formula	system	method	remark	Bader charge of Cu (ground state) [e]	Bader charge of Cu (with the core hole, counting its charge) [e]
bare Cu₂O (111) substrate	surface Cu atom (bonded to O, and to O of the adsorbate; 0.6 Å below the adsorbate-free surface's top heavy atom) beside reacted MeSO3H (split into CH3O3S (on Cu) and H (on O)), surface concentration Γ = 0.81 nm⁻²	r2SCAN on r2SCAN+rVV10 geometries	another termination may be more stable; the surface is metastable, as it has a lower form; includes a rearrangement of the slab; other products may be lower	0.57	1.14